Computed values

According to r²SCAN ΔSCF on r²SCAN+rVV10 geometries, a surface Pd atom (bonded to 9 Pd, and to F of the adsorbate; level with the adsorbate-free surface's top heavy atom; one of 3 alike) beside the adsorbed product of the step WF6 → WF5* + F* on bare Pd(111) (coverage 0.95 per nm²) (remark: its lab check passed, but had no case like this; the product may have lower forms) has a Pd 3d5/2 core-level binding energy (CLBE, Fermi-level reference, aligned to one measured peak) of 334.82 eV, a Pd 3d5/2 CLS relative to the substrate component of -0.27 eV, an initial-state contribution to the Pd 3d5/2 core-level shift relative to the substrate peak of -0.25 eV and a Pd 3d5/2 final-state shift vs. the substrate line of -0.02 eV.